Simulation summary

We ran DFT (r2SCAN) on Sr2Mg6IrPd in No. 225 and found that its states at Fermi level with spin-orbit coupling is 0.46 per eV per atom. When Sr2Rh2Cu3 in C2/m is calculated with DFT (r2SCAN), the elastic constant (C44) is 47.4 GPa, the elastic constant (C55) is 23.5 GPa, the elastic constant (C66) is 15.6 GPa, the elastic constant (C15) is -16.1 GPa, the elastic constant (C25) is 8.9 GPa and the elastic constant (C35) is 26.0 GPa. When Cs2BiInCl6 in No. 14 is calculated with r²SCAN+rVV10, the electrons per atom (filled shells, Cs 5p) is 6.0, the band centre from the valence band top (filled shells, Cs 5p) is -8.49 eV, the electrons per atom (filled shells, Bi 6s) is 2.0, the band centre from the valence band top (filled shells, Bi 6s) is -10.69 eV, the electrons per atom (filled shells, Bi 6p) is 1.9 and the electrons per atom (filled shells, In 5s) is 1.9. When Na4Ca2TiAs4 in Cc is calculated with r²SCAN+rVV10, the electrons per atom (filled shells, Ti 3d) is 2.8, the band centre from the valence band top (filled shells, Ti 3d) is -1.37 eV, the electrons per atom (filled shells, As 4s) is 1.7, the band centre from the valence band top (filled shells, As 4s) is -9.40 eV, the electrons per atom (filled shells, As 4p) is 4.6 and the band centre from the valence band top (filled shells, As 4p) is -1.28 eV. When Cs2AmO2Cl4 in No. 12 is calculated with r²SCAN+rVV10, the site moments (Am) is 2.58 μB and the site moments (O) is -0.17 μB. When Ta4Mn3Ru in No. 47 is calculated with DFT (r2SCAN), the reflectance (450 nm) is 59 %, the reflectance (550 nm) is 58 %, the reflectance (633 nm) is 56 % and the reflectance (650 nm) is 56 %. We ran r²SCAN+rVV10 on NaLiSnSe2 in No. 12 and found that its hole density of states mass is 4.0 m_e, its effective density of valence states at 300 K is 2e+20 per cm³ and its distance to the next valence band is 0.17 eV. We ran DFT (r2SCAN) on Sr2MnPt7P3 in No. 119 and found that its plasma frequency is 2.59 eV, its rms Fermi velocity is 3.67 ×10⁵ m/s, its resistivity times mean free path is 30.7 ×10⁻¹⁶ Ω m², its lowest plasma frequency is 1.12 eV, its highest plasma frequency is 3.07 eV and its resistivity times mean free path along best axis is 22.0 ×10⁻¹⁶ Ω m².